{"formula": "ZrO2, tetragonal, S.G. P42/nmc, cation sites 3.12% Al and 3.12% V", "case": "cell and ions relaxed to zero stress, single Zr30AlVO64 SQS cell", "xc": "r2SCAN+rVV10", "remark": "not checked against measurements", "⟨ε∞⟩": 5.10}
{"formula": "ordered Mg0.75Cd0.25Te", "sg": "P-43m, cubic", "case": "Cd-site Zn, ordered alloy", "xc": "DD-RSH-CAM", "remark": "spin-orbit coupling matters here, and is left out; a charge may not be stable", "(2+/0) CTL above the VBM [eV]": 0.05, "(2+/0) CTL below the CBM [eV]": 3.30}
{"formula": "quartz (O2Si)", "sg": "P3_221, trigonal", "case": "S-S pair (S_O–S_O), charge +1, spin 1/2, about C2 symmetry, nucleus: O with 2 Si at 1.60 to 1.62 Å, 2.89 Å from the atom with the most spin, mean of 2 alike", "xc": "DD-PBE0 on HSE06 geometries", "isotropic ¹⁷O hyperfine constant A_iso [MHz]": -10.2, "electron–nuclear dipolar coupling constant T for ¹⁷O (A∥ = A_iso + 2T) [MHz]": -3.22, "¹⁷O CQ [MHz]": -5.27, "spin-up minus spin-down electron count in the atom's Voronoi cell [electrons]": 0.019}
{"formula": "diamond cubic Si", "sg": "Fd-3m", "case": "Se on Si's site next to interstitial N, in its lowest form at each charge", "xc": "DD-r2SCAN", "relaxation volume in charge state +1 with the Fermi level at the valence band maximum [Å^3]": 15.0, "relaxation volume ΔV_rel of the +1 charge state, Fermi energy at the conduction band edge [Å^3]": 12.3, "(dE_f/dε_∥)_min over orientations, (001) biaxial strain, tension positive, q = +1, EF = E_VBM [meV/%]": -154, "max. slope of formation energy vs. (001) biaxial tensile strain across orientational variants of the defect, q = +1, EF = VBM [meV/%]": -45, "lowest slope of formation energy vs. tensile strain among defect orientations, uniaxial stress along [110], charge +1, Fermi level at the valence band maximum [meV/%]": -138, "upper limit over orientations of the formation energy vs. tensile strain slope, uniaxial stress along [110], charge +1, Fermi energy at the valence band edge [meV/%]": 9}
{"formula": "c-BN", "case": "As_i diffusion, path: the lowest for long-range travel, charge -1", "xc": "PBEsol", "remark": "a rival form or path lies close; not checked against measurements", "migration volume (positive if pressure raises the barrier) [Å^3]": 0.1, "dE_m/dε for in-plane biaxial strain, (001) plane (ε > 0 in tension, min. over orientations) [meV/%]": -224, "biaxial strain sensitivity of the activation energy for migration, (001) plane, tension positive, signed maximum over orientations [meV/%]": 277, "lower limit over orientations of the slope of hopping barrier versus tensile strain, uniaxial loading along [110] [meV/%]": -162, "largest (most positive) strain coefficient of the migration energy among orientations, under uniaxial tension along [110] [meV/%]": 195}
{"formula": "ordered Hf0.5Zr0.5O2", "sg": "Pc, monoclinic", "case": "Mg-vacancy pair (Mg_Hf–V_O), O position, neighbour shell 2 Hf + 2 Zr averaging 2.19 Å, spin moment 1 μB at q = -1, 0 μB at q = -2, metastable at q = -1", "xc": "HISS + one-dimensional multiphonon theory with HSE06 coupling", "remark": "depends on where the coupling is taken; such values missed their lab check badly, and real capture can be far faster", "electron-capture cross section of the -1 charge state at 300 K, direct multiphonon process [cm²]": 1.2e-17}
{"formula": "SnS-type monolayer of PbGeSe2 (Ge and Se above, Pb and Se below)", "case": "nonpolar reference, at the polar phase's lattice", "xc": "HSE06 on r2SCAN+rVV10 geometries", "remark": "not checked against measurements", "energy measured from that of the polar phase [meV per 4-atom cell]": 211.54}
{"formula": "bare RuAl(110)", "case": "ordered monolayer of the sulfonic acid C6H6O3S (R-SO3H → RSO3* + ½ H2, R = phenyl)", "xc": "r2SCAN+rVV10 on rev-vdW-DF2 geometries", "remark": "not checked against measurements; r2SCAN+rVV10's magnetism here may be an artefact; a small difference, which magnifies errors; at one density or more, a ring has leant over, and binds through its carbons", "incremental reaction energy per added molecule (3.19 → 3.99 nm⁻², negative if exothermic) [eV]": -1.2}
{"formula": "bilayer of GaSe-type GaInS2 (S-In-Ga-S from the bottom) on PtSe2 in AbC BaaB stacking", "case": "registry given bottom first, anions in caps, strained to a shared lattice constant a", "xc": "LDA", "remark": "not checked against measurements", "energy relative to AbC AccA stacking [meV per unit cell]": 1.92, "interlayer distance between facing atomic planes [Å]": 2.824, "ΔV (top vacuum − bottom vacuum) [mV]": 358.9, "interlayer shear mode of rigid layers [cm-1]": 16.7, "rigid-layer breathing mode frequency [cm-1]": 28.6}
{"formula": "first intermediate in the aqueous cleavage of the Ge-Ge bond of Ge(GeH3)(OH)2-GeH3 (a cluster model of germanium) by HF2⁻", "case": "4 further explicit waters, etchant at 1 mol/L, associative path; at this point: adduct", "xc": "B3LYP-D4/C-PCM", "interatomic distance r(Ge-Ge) for the bond to the departing group [Å]": 2.441, "Ge–F bond distance (new bond) [Å]": 2.078, "angle θ between the newly formed bond and the bond to the leaving group (LG) [deg]": 87}
{"formula": "amorphous oxide with a metal composition of In:Ga:Zn = 3:1:1", "case": "In atom (bonded to 5 O and 1 H; to 6 O without the defect; 1.99 Å from the defect) at an O vacancy holding two H (charge +2; as one H on metal and a hydroxyl; the missing O was bonded to 3 In and 1 Zn; nearest metals In at 2.1 Å, In at 2.2 Å, Zn at 2.7 Å, In at 2.7 Å and Zn at 2.9 Å)", "xc": "r2SCAN", "remark": "not checked against measurements; a learned potential made the glass; without the cell's charged background, about 0.2 eV higher per unit of positive charge; with the core hole its sign may differ", "In 1s BE shift (initial state only) vs. mean In BE of the defect-free film [eV]": 0.25, "initial-state indium 1s core-electron binding energy minus that of the same atom without the defect [eV]": 0.20}
{"formula": "alpha-Al2O3", "sg": "R-3c, rhombohedral", "case": "Al-site Be, charge +1, spin 1, about C1 symmetry, nucleus: Al with 6 O at 1.84 to 2.02 Å, 1.98 Å from the atom with the most spin", "xc": "HSE06", "²⁷Al quadrupolar coupling constant [MHz]": 5.04, "η": 0.77, "spin-up minus spin-down electron count in the atom's Voronoi cell [electrons]": -0.011, "integrated s spin density inside the atomic PAW sphere [electrons]": -0.003, "p-projected spin magnetization within the atom's PAW sphere [electrons]": -0.006, "Nd↑ − Nd↓ in the atom's PAW sphere [electrons]": -0.003}